Calculations on Tl2UPu2S6 (#12) with r²SCAN+rVV10 yield a hole mass (along a) of 0.80 m_e, a hole mass (along b) of 2.3 m_e and a hole mass (normal to the ab plane) of 19 m_e.